Y3Ru (space group Pnma), (010) surface, 4.5 Å film
functional: DFT-HSE06
calculated band gap: 0.00 eV

perovskite KZnF3 (space group Pm-3m), Ga substituting for Zn, 25% Ga
functional: PBEsol0
remark: doubtful: the moment doesn't fit the electron count, so bands are partly filled on this k-mesh
calculated widest gap near the Fermi level: 4.232 eV
calculated gap between filled and empty levels: 0.000 eV
net spin moment of the cell: 0.750 μB
largest spin moment on one atom: 0.373 μB

ZrVP (0 0 1) (space group Pnma, #62), thickness t = 7.8 Å
functional: DFT (LDA)
remark: doubtful: it includes the strain energy of another functional's geometry
surface energy: 2.78 J/m2

Co2FeSi (space group Fm-3m, #225), indium at the silicon position (InSi), 1 of 8 replaced
functional: DFT (LDA)
remark: doubtful
density of states within about 0.4 eV of the Fermi level: 0.880 states/eV per atom
spin polarisation near the Fermi level: -47.39 %

KH2PO3S (space group Cm, #8), neutral hydrogen vacancy defect (VH), relative to the pure elements, supercell of 32 atoms
functional: PW91
remark: doubtful: it includes the strain energy of another functional's geometry
formation energy: 2.27 eV

B2PN (space group P-4m2, #115)
functional: HSE06@PBE
calculated widest gap near the Fermi level: 1.364 eV
calculated gap between filled and empty levels: 1.364 eV

WGeSi (1 1 0) (space group I4mm, #107), thickness t = 9.2 Å
functional: PET-OMAD-S (machine-learned potential)
surface energy: 1.95 J/m2

C54 titanium disilicide (0 0 1), thickness t = 10.7 Å
functional: DFT (LDA)
surface energy: 2.31 J/m2